{"formula": "amorphous In-Ga oxide (In:Ga = 3:1)", "case": "In atom (bonded to 5 O; to 6 O without the defect; 2.60 Å from the defect) at interstitial H (charge -1; as a hydroxyl; nearest metals In at 2.6 Å, In at 2.7 Å, In at 2.8 Å, In at 2.9 Å and In at 3.1 Å)", "xc": "LAK on r2SCAN geometries", "remark": "such values missed their lab check, which had only other elements; a learned potential made the glass; it may ionize in a larger cell; metals trap two of the electrons, and in HSE06 such forms are almost never as stable as charge +1", "quadrupole coupling C_Q of ¹¹⁵In [MHz]": 305}
{"formula": "amorphous In-Ga-Zn oxide (In:Ga:Zn = 1:1:4)", "case": "In atom (bonded to 6 O; 2.57 Å from the defect) at interstitial H (charge -1; as a hydroxyl; nearest metals In at 2.4 Å, Zn at 2.5 Å, In at 2.6 Å, Zn at 2.6 Å and Ga at 3.5 Å)", "xc": "r2SCAN", "remark": "such values missed their lab check, which had only other elements; a learned potential made the glass; it may ionize in a larger cell; metals trap two of the electrons, and in HSE06 such forms are almost never as stable as charge +1", "quadrupole coupling C_Q of ¹¹⁵In [MHz]": 254, "field-gradient asymmetry η": 0.57}
{"formula": "amorphous 5:1:3 indium-gallium-zinc oxide", "case": "In atom (bonded to 5 O; to 6 O without the defect; 2.62 Å from the defect) at an O vacancy (charge 0; the missing O was bonded to 2 In and 2 Zn; nearest metals In at 1.4 Å, Zn at 1.8 Å, Zn at 2.6 Å, In at 2.6 Å and Zn at 3.1 Å)", "xc": "r2SCAN", "remark": "such values missed their lab check, which had only other elements; a learned potential made the glass", "quadrupole coupling C_Q of ¹¹⁵In [MHz]": 174, "field-gradient asymmetry η": 0.14}
{"formula": "amorphous InGaZnO4", "case": "In atom (bonded to 5 O and 1 H; to 5 O without the defect; 1.98 Å from the defect) at interstitial H (charge -1; as H on metal; nearest metals In at 1.9 Å, In at 2.0 Å, Ga at 3.2 Å, Ga at 3.3 Å and Ga at 3.4 Å)", "xc": "r2SCAN", "remark": "such values missed their lab check, which had only other elements; a learned potential made the glass; usually not the lowest form at this charge; includes a lasting rearrangement of the glass", "quadrupole coupling C_Q of ¹¹⁵In [MHz]": 244, "field-gradient asymmetry η": 0.29}
{"formula": "In2O3 in the amorphous state", "case": "In atom (bonded to 5 O at 2.04 to 2.36 Å), sample 1, generated by quenching, no defect introduced", "xc": "LAK on r2SCAN geometries", "remark": "such values missed their lab check, which had only other elements; a learned potential made the glass", "quadrupole coupling C_Q of ¹¹⁵In [MHz]": -282}
{"formula": "amorphous In-Zn-O with In:Zn = 1:2", "case": "In atom (bonded to 6 O at 2.08 to 2.37 Å), sample 2, generated by quenching, no defect introduced", "xc": "r2SCAN with semicore states", "remark": "such values missed their lab check, which had only other elements; a learned potential made the glass", "quadrupole coupling C_Q of ¹¹⁵In [MHz]": 277}
{"formula": "amorphous In-Ga-Zn oxide (In:Ga:Zn = 3:1:2)", "case": "In atom (bonded to 6 O; 3.87 Å from the defect) at an O vacancy (charge 0; the missing O was bonded to 3 In; nearest metals In at 1.8 Å, In at 1.8 Å, In at 2.1 Å, Ga at 3.6 Å and Zn at 3.7 Å)", "xc": "HSE06 on r2SCAN geometries", "remark": "such values missed their lab check, which had only other elements; a learned potential made the glass; the sign means little, as η is near 1", "quadrupole coupling C_Q of ¹¹⁵In [MHz]": -181}
{"formula": "amorphous 2:2:1 indium-gallium-zinc oxide", "case": "In atom (bonded to 5 O at 2.05 to 2.30 Å), sample 5, generated by quenching, no defect introduced", "xc": "HSE06 on r2SCAN geometries", "remark": "such values missed their lab check, which had only other elements; a learned potential made the glass", "quadrupole coupling C_Q of ¹¹⁵In [MHz]": -176}
{"formula": "amorphous In-Zn-O with In:Zn = 1:1", "case": "In atom (bonded to 6 O; 3.96 Å from the defect) at an O vacancy (charge 0; the missing O was bonded to 2 In and 1 Zn; nearest metals In at 1.7 Å, Zn at 2.0 Å, In at 2.2 Å, In at 3.1 Å and Zn at 3.8 Å)", "xc": "HSE06 on r2SCAN geometries", "remark": "such values missed their lab check, which had only other elements; a learned potential made the glass", "quadrupole coupling C_Q of ¹¹⁵In [MHz]": 42}
{"formula": "amorphous In-Ga-Zn oxide (In:Ga:Zn = 2:3:1)", "case": "In atom (bonded to 5 O; 3.34 Å from the defect) at an O vacancy holding one H (charge +1; as H on metal; the missing O was bonded to 2 In and 1 Ga; nearest metals Ga at 1.7 Å, In at 2.1 Å, In at 3.3 Å, In at 3.5 Å and Ga at 3.6 Å)", "xc": "LAK on r2SCAN geometries", "remark": "such values missed their lab check, which had only other elements; a learned potential made the glass", "quadrupole coupling C_Q of ¹¹⁵In [MHz]": 340}
{"formula": "amorphous 4:1:1 indium-gallium-zinc oxide", "case": "In atom (bonded to 5 O and 1 H; to 6 O without the defect; 2.32 Å from the defect) at interstitial H (charge -1; as H on metal; nearest metals Zn at 1.7 Å, In at 2.3 Å, In at 2.4 Å, In at 2.5 Å and In at 3.0 Å)", "xc": "LAK on r2SCAN geometries", "remark": "such values missed their lab check, which had only other elements; a learned potential made the glass; usually not the lowest form at this charge; includes a lasting rearrangement of the glass", "quadrupole coupling C_Q of ¹¹⁵In [MHz]": 194}
{"formula": "amorphous 4:2:3 indium-gallium-zinc oxide", "case": "In atom (bonded to 5 O; 3.65 Å from the defect) at an O vacancy (charge 0; the missing O was bonded to 2 In, 1 Ga and 1 Zn; nearest metals In at 1.7 Å, Zn at 1.9 Å, In at 2.5 Å, Ga at 2.6 Å and Zn at 3.5 Å)", "xc": "HSE06 on r2SCAN geometries", "remark": "such values missed their lab check, which had only other elements; a learned potential made the glass; it may ionize in a larger cell", "quadrupole coupling C_Q of ¹¹⁵In [MHz]": -218}
{"formula": "amorphous In-Zn-O with In:Zn = 5:1", "case": "In atom (bonded to 5 O at 2.06 to 2.22 Å), sample 2, generated by quenching, no defect introduced", "xc": "r2SCAN", "remark": "such values missed their lab check, which had only other elements; a learned potential made the glass", "quadrupole coupling C_Q of ¹¹⁵In [MHz]": 123, "field-gradient asymmetry η": 0.68}
{"formula": "amorphous 3:1:1 indium-gallium-zinc oxide", "case": "In atom (neighbours O at 2.07, 2.10, 2.10, 2.14 and 2.43 Å; nearest metal Ga at 3.38 Å; 2.8 Å from the defect) at interstitial H (charge +1; as a hydroxyl; nearest metals In at 2.5 Å, In at 2.8 Å, In at 2.9 Å, In at 3.1 Å and In at 3.1 Å)", "xc": "HSE06 on r2SCAN geometries", "remark": "such values missed their lab check, which had only other elements; a learned potential made the glass", "quadrupole coupling C_Q of ¹¹⁵In [MHz]": 185, "field-gradient asymmetry η": 0.71}
{"formula": "amorphous 5:1:6 indium-gallium-zinc oxide", "case": "In atom (bonded to 4 O; 3.86 Å from the defect) at an O vacancy (charge 0; the missing O was bonded to 1 In, 1 Ga and 1 Zn; nearest metals Ga at 1.5 Å, Zn at 1.7 Å, In at 2.4 Å, Zn at 3.2 Å and In at 3.7 Å)", "xc": "LAK on r2SCAN geometries", "remark": "such values missed their lab check, which had only other elements; a learned potential made the glass", "quadrupole coupling C_Q of ¹¹⁵In [MHz]": 286}
{"formula": "amorphous 10:1:1 indium-gallium-zinc oxide", "case": "In atom (bonded to 6 O at 2.09 to 2.29 Å), sample 1, generated by quenching, no defect introduced", "xc": "HSE06 on r2SCAN geometries", "remark": "such values missed their lab check, which had only other elements; a learned potential made the glass", "quadrupole coupling C_Q of ¹¹⁵In [MHz]": 230}
{"formula": "amorphous 2:1:2 indium-gallium-zinc oxide", "case": "In atom (bonded to 6 O; 2.70 Å from the defect) at an O vacancy (charge +2; the missing O was bonded to 3 In and 1 Zn; nearest metals In at 2.1 Å, Zn at 2.1 Å, In at 2.3 Å, In at 2.7 Å and In at 3.3 Å)", "xc": "LAK on r2SCAN geometries", "remark": "such values missed their lab check, which had only other elements; a learned potential made the glass", "quadrupole coupling C_Q of ¹¹⁵In [MHz]": -254}
{"formula": "amorphous 1:1:2 indium-gallium-zinc oxide", "case": "In atom (bonded to 5 O and 1 H; to 5 O without the defect; 1.85 Å from the defect) at an O vacancy holding two H (charge 0; as two H on metals; the missing O was bonded to 2 In and 2 Zn; nearest metals Zn at 2.1 Å, Zn at 2.2 Å, In at 2.2 Å, In at 2.5 Å and Zn at 3.5 Å)", "xc": "HSE06 on r2SCAN geometries", "remark": "such values missed their lab check, which had only other elements; a learned potential made the glass", "quadrupole coupling C_Q of ¹¹⁵In [MHz]": -165}
{"formula": "amorphous In-Ga-Zn oxide (In:Ga:Zn = 3:2:1)", "case": "In atom (bonded to 4 O at 1.99 to 2.17 Å), defect-free, quenched sample 2", "xc": "HSE06 on r2SCAN geometries", "remark": "such values missed their lab check, which had only other elements; a learned potential made the glass", "quadrupole coupling C_Q of ¹¹⁵In [MHz]": -365}